{"formula": "In", "sg": "I4/mmm", "case": "body-centred tetragonal structure, in shear on (011) along [11-1], other stresses relaxed", "xc": "DFT (r2SCAN)", "remark": "in r2SCAN the structure is unstable, or nearly so, even before it's strained", "shear modulus G at small strain [GPa]": 4.7}
{"formula": "ScN", "sg": "No. 225", "case": "under (111)[11-2] shear, all other stress components relaxed", "xc": "DFT (r2SCAN)", "shear modulus G at small strain [GPa]": 161}